transition-state theory on HSE06-D3(BJ)//r²SCAN+rVV10 gives the reaction O-H* + TiBr4 → O-TiBr3* + HBr on a-SiO₂ with an OH site density of 4.1 sites/nm² (1.45 nm² slab cell, gas phase at 10 Pa) (remark: r2SCAN+rVV10 missed its lab check on sticking probabilities; a higher saddle may lie on the way; a lower path may exist; one patch of a glass that a learned potential made; the adsorbed and transition states count from slightly different forms of the surface; the slab has a lower form) a log10(r_net / s⁻¹) per site at 150 °C, competing reactions neglected of 3.1, a log10(r_net / s⁻¹) per site at 250 °C, competing reactions neglected of 2.3, a log10(r_net / s⁻¹) per site at 350 °C, competing reactions neglected of 1.8 and a log10(r_net / s⁻¹) per site at 450 °C, competing reactions neglected of 1.4.